DFT results

TaHfInC in P-6m2
functional: hybrid DFT (HSE06)
bulk modulus B: 168 GPa

Fe<sub>3</sub>Ge in Pm-3m, #221
functional: SevenNet-0 (machine-learned potential)
remark: without LO-TO splitting
ω<sub>max</sub>(Γ): 209 1/cm

KAgF2 in P63/mmc
functional: PET-MAD-S 1.6 (machine-learned potential)
elastic stiffness c44: 6.47 GPa
Poisson's ratio (Hill): 0.413

ZrPd5 in Cmmm
functional: mBEEF
electronic density of states near the Fermi level (within about 0.2 eV): 0.413 states/eV per atom

Mg4NiCu in I422
functional: DFT (PBEsol)
shear modulus (VRH average): 28.67 GPa
VRH Young's modulus: 74.79 GPa
elastic stiffness c11: 88.43 GPa
elastic stiffness c12: 63.42 GPa
elastic stiffness c13: 40.63 GPa
elastic stiffness c33: 107.6 GPa

Sc3HgGa2 in P4/mmm
functional: PET-OMAD-S (machine-learned potential)
remark: without LO-TO splitting
ω<sub>max</sub>(Γ): 219 1/cm

Mo<sub>2</sub>ReSSe<sub>5</sub> in Cm, #8
functional: rVV10
V/N: 20.6 Å3/atom

KNaTeBr<sub>6</sub> in P312, #149
functional: hybrid DFT (HSE06)
calculated electronic band gap: 3.27 eV